r2SCAN+rVV10 predicts that an 8-layer MoS2 nanosheet with atomic planes ordered AbA BcB CaC AbA BcB CaC AbA BcB from bottom to top (atomic planes listed from the bottom, A/B/C for anions and a/b/c for cations) (remark: not checked against measurements) has a layer-projected weight of the conduction band minimum (CBM) on layer 3 from the bottom of 0.00 %, a layer-projected weight of the conduction band minimum (CBM) on layer 4 from the bottom of 0.00 %, a layer-projected weight of the conduction band minimum (CBM) on layer 5 from the bottom of 0.00 %, a layer-projected weight of the conduction band minimum (CBM) on layer 6 from the bottom of 0.00 %, a layer-projected weight of the conduction band minimum (CBM) on layer 7 from the bottom of 0.00 % and a layer-projected weight of the conduction band minimum (CBM) on layer 8 from the bottom of 0.00 %.

r2SCAN+rVV10 predicts that an 8-layer MoSe2 nanosheet with atomic planes ordered AbA BcB CaC AbA BcB CaC AbA BcB from bottom to top (atomic planes listed from the bottom, A/B/C for anions and a/b/c for cations) (remark: not checked against measurements) has a layer-projected weight of the conduction band minimum (CBM) on layer 3 from the bottom of 25 %, a layer-projected weight of the conduction band minimum (CBM) on layer 4 from the bottom of 10 %, a layer-projected weight of the conduction band minimum (CBM) on layer 5 from the bottom of 2 %, a layer-projected weight of the conduction band minimum (CBM) on layer 6 from the bottom of 0.00 %, a layer-projected weight of the conduction band minimum (CBM) on layer 7 from the bottom of 0.00 % and a layer-projected weight of the conduction band minimum (CBM) on layer 8 from the bottom of 0.00 %.